Calculated properties

Within rev-vdW-DF2//r2SCAN+rVV10, BCl3 on the bare Si(111) (2×2) adatom–rest-atom surface (undissociated, 0.65 molecules/nm²) (remark: the same calculation in r2SCAN+rVV10 missed its lab check; at best metastable, as a reacted form is lower in r2SCAN+rVV10) is found to have an adsorbate binding energy Eb (more negative = stronger binding) of -1.36 eV.
Co(Me-amd)2 adsorbed on Co/Si-terminated CoSi(100) precovered with 6.4 Cl per nm² (1.56 nm² cell, Me-amd: N,N'-dimethylacetamidinate) was studied in RPBE//rev-vdW-DF2 (remark: the same calculation in rev-vdW-DF2 missed its lab check on clean surfaces), where its adsorption energy ΔE_ads (exothermic negative) equals 1.35 eV.
AlMe2(OiPr) adsorbed on fluorinated rutile TiO2(110), with 5.2 terminal F and 5.2 bridging F per nm² (undissociated, 0.87 molecules/nm²) was studied in ωB97M-V//r2SCAN+rVV10 (remark: not checked against measurements; depends on the slab's thickness; counts from the monomer, though the vapour can be largely dimers; the surface is metastable, as it has a lower form; at best metastable, as a reacted form is lower in r2SCAN+rVV10; a bond of the surface opens), where its adsorbate binding energy Eb (more negative = stronger binding) equals -1.67 eV.
MoCl5* on CO-precovered Mo(110), 10.7 CO nm⁻² (surface cell area 1.12 nm²) was studied in RPBE//rev-vdW-DF2 (remark: the same calculation in rev-vdW-DF2 missed its lab check on clean surfaces; an adsorbed state may be short-lived; only a state on top of the layer, and a chemisorbed one may have been missed; it may split as it lands), where its adsorption energy ΔE_ads (exothermic negative) equals 0.14 eV.
NO on GaN(0001) with the top Ga atoms 75% OH- and 25% H2O-covered (undissociated, 0.95 molecules/nm²) was studied in r2SCAN+rVV10 (remark: not checked against measurements; the slab has an unscreened polarization field; the surface is metastable, as it has a lower form), where its adsorbate binding energy Eb (more negative = stronger binding) equals -0.22 eV.
Within r2SCAN+rVV10//rev-vdW-DF2, C2H2 adsorbed on Si-terminated Mo3Si(110) precovered with 11.8 N per nm² (1.35 nm² cell) (remark: the same calculation in rev-vdW-DF2 missed its lab check on clean surfaces; the surface itself rearranges; the layer rearranges into a higher form than its reference, and a lower one may exist; the layer has a lower arrangement that the search missed; may include a further rebuilding of the surface) is found to have an adsorption energy ΔE_ads (exothermic negative) of -2.45 eV and an adsorption energy penalty vs. the clean surface (positive = weaker binding) of -0.04 eV.
MgCp2 adsorbed on a free monolayer of WS2 (undissociated, 0.72 molecules/nm²) was studied in RPBE-D3//r2SCAN+rVV10 (remark: not checked against measurements), where its adsorbate binding energy Eb (more negative = stronger binding) equals -0.50 eV.
Within rev-vdW-DF2//r2SCAN+rVV10, GaEt3 adsorbed on bare GaAs(110) (undissociated, 0.74 molecules/nm²) (remark: the same calculation in r2SCAN+rVV10 missed its lab check; at best metastable, as a reacted form is lower in r2SCAN+rVV10) is found to have an adsorbate binding energy Eb (more negative = stronger binding) of -1.03 eV.
Within rev-vdW-DF2, RuCl4* on C2H5-precovered Ru(0001), 4.9 C2H5 nm⁻² (surface cell area 1.02 nm²) (remark: this method missed its lab check on clean surfaces; the layer rearranges into a higher form than its reference, and a lower one may exist; the layer has a lower arrangement that the search missed; the search may have missed a lower arrangement of the layer) is found to have an adsorption energy ΔE_ads (exothermic negative) of -4.29 eV.
Within rev-vdW-DF2, acetylacetone (enol) adsorbed on bare tetragonal W2N(001), of the β-Mo2N type (undissociated, 0.68 molecules/nm²) (remark: the same calculation in r2SCAN+rVV10 missed its lab check; the surface is metastable, as it has a lower form) is found to have an adsorbate binding energy Eb (more negative = stronger binding) of -3.38 eV.
CH3F on the (100) surface of iridium was studied in RPBE//rev-vdW-DF2 (remark: the same calculation in rev-vdW-DF2 missed its lab check), where its adsorption energy ΔE_ads (exothermic negative) equals 0.13 eV and its E_form (ref. CH4(g), HF(g), H2(g)) equals 1.34 eV.
Within RPBE//rev-vdW-DF2, atomic I adsorbed on Si-terminated C54-TiSi2(111) precovered with 6.6 I per nm² (surface cell area 1.36 nm²) (remark: the same calculation in rev-vdW-DF2 missed its lab check on clean surfaces; the surface itself rearranges) is found to have an adsorption energy ΔE_ads (exothermic negative) of -0.77 eV and an adsorption energy penalty vs. the clean surface (positive = weaker binding) of 1.20 eV.
Within ωB97M-V//r2SCAN+rVV10, SiMe3Cl adsorbed on fluorinated wurtzite ZnO(0001), with 5.6 bridging F per nm² (undissociated, 0.92 molecules/nm²) (remark: not checked against measurements; the slab has an unscreened polarization field; at best metastable, as a reacted form is lower in r2SCAN+rVV10; a bond of the surface opens) is found to have an adsorbate binding energy Eb (more negative = stronger binding) of -0.97 eV.
Within rev-vdW-DF2, AlH3(N(CH3)3) adsorbed on Al-terminated θ-CuAl2(001) precovered with 1.1 iPr-amd per nm² (1.83 nm² cell, iPr-amd: N,N'-diisopropylacetamidinate) (remark: this method missed its lab check on clean surfaces) is found to have an adsorption energy ΔE_ads (exothermic negative) of -1.43 eV.
TiCl4 on the bare silver (111) surface (undissociated, 0.87 molecules/nm²) was studied in r2SCAN+rVV10 in VASP (remark: this method missed its lab check), where its adsorbate binding energy Eb (more negative = stronger binding) equals -0.88 eV.
Within rev-vdW-DF2, atomic Cl adsorbed on Si-terminated MnP-type RhSi(011) (axes b < a < c) precovered with 7.6 Cl per nm² (surface cell area 1.58 nm²) (remark: this method missed its lab check on clean surfaces) is found to have an adsorption energy ΔE_ads (exothermic negative) of -2.62 eV and an adsorption energy penalty vs. the clean surface (positive = weaker binding) of 1.01 eV.
acetylacetone (enol) adsorbed on fluorinated bixbyite In2O3(111), with 10.1 F per nm² (undissociated, 0.56 molecules/nm²) was studied in r2SCAN+rVV10 (remark: not checked against measurements; one of several forms of this termination), where its adsorbate binding energy Eb (more negative = stronger binding) equals -1.51 eV.
Within optB88-vdW//rev-vdW-DF2, EtCpH adsorbed on Al/Ru-terminated RuAl(110) (EtCpH: 1-ethylcyclopentadiene) (remark: the same calculation in rev-vdW-DF2 missed its lab check) is found to have an adsorption energy ΔE_ads (exothermic negative) of -2.05 eV and a formation energy relative to CH4(g) and H2(g) of 5.03 eV.
MoF5 on tetragonal MoSi2(112), Si-terminated, precovered with N(CH3)2 (3.2 nm⁻²) (surface cell area 1.24 nm²) was studied in rev-vdW-DF2 (remark: this method missed its lab check on clean surfaces; an adsorbed state may be short-lived; it may split as it lands), where its adsorption energy ΔE_ads (exothermic negative) equals -2.70 eV and its adsorption energy penalty vs. the clean surface (positive = weaker binding) equals 0.05 eV.
adsorbed aniline on the bare (110) face of InAs (undissociated, 0.64 molecules/nm²) was studied in ωB97M-V//r2SCAN+rVV10 (remark: the same calculation in r2SCAN+rVV10 missed its lab check), where its adsorbate binding energy Eb (more negative = stronger binding) equals -1.34 eV.
BCl3 on 1 ML H-capped Ge(110) (one H atop each top Ge) (undissociated, 0.74 molecules/nm²) was studied in rev-vdW-DF2//r2SCAN+rVV10 (remark: not checked against measurements), where its adsorbate binding energy Eb (more negative = stronger binding) equals -0.27 eV.
SiH3(NMe2) adsorbed on α-cristobalite SiO2(101) with 4.9 NH2 per nm² (undissociated, 0.61 molecules/nm²) was studied in HSE06-D3//r2SCAN+rVV10 (remark: not checked against measurements; the surface is metastable, as it has a lower form), where its adsorbate binding energy Eb (more negative = stronger binding) equals -0.58 eV.
adsorbed N2 on a bare monoclinic HfO2 (001) surface (undissociated, 0.95 molecules/nm²) was studied in rev-vdW-DF2//r2SCAN+rVV10 (remark: the surface is metastable, as it has a lower form), where its adsorbate binding energy Eb (more negative = stronger binding) equals -0.32 eV.
O3 adsorbed on bare tetragonal SrTiO3(001), TiO2-ended (coverage 0.83 per nm², intact) was studied in rev-vdW-DF2//r2SCAN+rVV10 (remark: the gap nearly closes, so it's sensitive to the cell and method; the real surface's reconstruction is left out), where its adsorbate binding energy Eb (more negative = stronger binding) equals -1.06 eV.
Within rev-vdW-DF2, WCl5 on θ-TaN(0001) with a full NH layer in place of the next N layer (undissociated, 1.12 molecules/nm²) (remark: not checked against measurements; an idealized termination) is found to have an adsorbate binding energy Eb (more negative = stronger binding) of -1.17 eV.
AlEt3 adsorbed on fluorinated β-Ga2O3(010), with 2.9 terminal F and 8.7 bridging F per nm² (undissociated, 0.73 molecules/nm²) was studied in rev-vdW-DF2//r2SCAN+rVV10 (remark: not checked against measurements; partly dissociated, with a bond stretched by over 18%; counts from the monomer, though the vapour can be largely dimers; the surface is metastable, as it has a lower form; at best metastable, as a reacted form is lower in r2SCAN+rVV10; a bond of the surface opens), where its adsorbate binding energy Eb (more negative = stronger binding) equals -2.69 eV.
CO on MgO(111) after fluorination, bearing 13.1 bridging F per square nanometre (undissociated, 1.09 molecules/nm²) was studied in ωB97M-V//r2SCAN+rVV10 (remark: not checked against measurements), where its adsorbate binding energy Eb (more negative = stronger binding) equals -0.10 eV.
Within RPBE//rev-vdW-DF2, CoCl2* on Al/Co-terminated CoAl(110) precovered with 6.6 CH3/nm² (surface cell area 0.91 nm²) (remark: the same calculation in rev-vdW-DF2 missed its lab check on clean surfaces; the layer rearranges into a higher form than its reference, and a lower one may exist) is found to have an adsorption energy ΔE_ads (exothermic negative) of -0.65 eV.
Within vdW-DF2, Hf(NMe2)4 adsorbed on bare Re(0001) (coverage 0.95 per nm², intact) (remark: the same calculation in r2SCAN+rVV10 missed its lab check) is found to have an adsorbate binding energy Eb (more negative = stronger binding) of -1.67 eV.
Within RPBE//rev-vdW-DF2, Al(C2H5)3 adsorbed on Al-terminated γ-TiAl(110) precovered with 3.7 N(CH3)2 per nm² (surface cell area 1.37 nm²) (remark: the same calculation in rev-vdW-DF2 missed its lab check on clean surfaces; it may split as it lands) is found to have an adsorption energy ΔE_ads (exothermic negative) of 0.42 eV.
Within rev-vdW-DF2//r2SCAN+rVV10, CO2 adsorbed on a free monolayer of MoS2, with one top S in 16 missing (coverage 0.72 per nm², intact) (remark: not checked against measurements) is found to have an adsorbate binding energy Eb (more negative = stronger binding) of -0.17 eV.
Within r2SCAN+rVV10//rev-vdW-DF2, SiH3N(CH3)2 adsorbed on Si-terminated CoSi2(111) precovered with 2.7 Me-amd per nm² (1.49 nm² cell, Me-amd: N,N'-dimethylacetamidinate) (remark: the same calculation in rev-vdW-DF2 missed its lab check on clean surfaces; an adsorbed state may be short-lived; the layer has a lower arrangement that the search missed) is found to have an adsorption energy ΔE_ads (exothermic negative) of -0.47 eV.